{"formula": "fluorinated wurtzite-phase ZnO(0001) precovered with 5.6 F atoms/nm² in bridging positions, where 2.8 O atoms/nm² have each been exchanged for 2 more F atoms", "case": "removal of one surface atom as ZnF2(g), in-plane supercell area: 1.08 nm2", "xc": "rev-vdW-DF2//r2SCAN+rVV10", "remark": "not checked against measurements; a rebuilt layer, which a real surface needn't reach; an upper bound; the polar slab has an unscreened field", "removal energy (at the easiest site found, with any ligands taken from the surface) [eV]": 3.28}
{"formula": "Cu(111) surface carrying 13.7 adsorbed hydrogen atoms per nm², with no termination before adsorption", "case": "removal of one surface atom as Cu(g), in-plane supercell area: 0.66 nm2", "xc": "rev-vdW-DF2//r2SCAN+rVV10", "remark": "not checked against measurements; an upper bound", "removal energy (at the easiest site found, with any ligands taken from the surface) [eV]": 4.38}
{"formula": "2×1 dimer-reconstructed (100) face of Si0.5Ge0.5, with one Cl bonded to each dimer atom, once it has adsorbed 1.6 × 10¹⁴ O cm⁻²", "case": "removal of one surface atom as GeCl(g), in-plane supercell area: 1.23 nm2", "xc": "HSE06//r2SCAN+rVV10", "remark": "not checked against measurements; a rebuilt layer, which a real surface needn't reach; an upper bound; one random arrangement of the alloy", "removal energy (at the easiest site found, with any ligands taken from the surface) [eV]": 3.95}
{"formula": "(111)-oriented bixbyite-phase In2O3 with HBr adsorbed on its previously bare surface at an areal density of 6.8 nm⁻²", "case": "removal of one surface atom as InBr3(g), in-plane supercell area: 1.78 nm2", "xc": "HSE06//r2SCAN+rVV10", "remark": "not checked against measurements; a rebuilt layer, which a real surface needn't reach; an upper bound", "removal energy (at the easiest site found, with any ligands taken from the surface) [eV]": 1.14}
{"formula": "Si(111) with one H on every top Si atom after H→I exchange of 5.2 per nm²", "case": "removal of one surface atom as SiI2(g), in-plane supercell area: 1.15 nm2", "xc": "HSE06//r2SCAN+rVV10", "remark": "not checked against measurements; an upper bound", "removal energy (at the easiest site found, with any ligands taken from the surface) [eV]": 5.57}
{"formula": "Al(100) surface carrying 12.6 adsorbed fluorine atoms per nm², with no termination before adsorption", "case": "removal of one surface atom as AlF(g), in-plane supercell area: 1.27 nm2", "xc": "rev-vdW-DF2//r2SCAN+rVV10", "remark": "not checked against measurements; a rebuilt layer, which a real surface needn't reach; an upper bound", "removal energy (at the easiest site found, with any ligands taken from the surface) [eV]": 2.66}
{"formula": "diamond(100)(2×1) + 23.7 O/nm², adsorbed on the bare symmetric-dimer surface", "case": "removal of one surface atom as CO2(g), in-plane supercell area: 1.01 nm2", "xc": "r2SCAN+rVV10", "remark": "not checked against measurements; a rebuilt layer, which a real surface needn't reach; an upper bound; r2SCAN+rVV10's magnetism here may be an artefact", "removal energy (at the easiest site found, with any ligands taken from the surface) [eV]": 1.19}
{"formula": "TiN(100) slab, initially bare, with O surface coverage of 8.4 atoms per square nanometre", "case": "removal of one surface atom as Ti(g), in-plane supercell area: 0.71 nm2", "xc": "RPBE//r2SCAN+rVV10", "remark": "not checked against measurements; a rebuilt layer, which a real surface needn't reach; an upper bound; the slab may be too thin", "removal energy (at the easiest site found, with any ligands taken from the surface) [eV]": 9.24}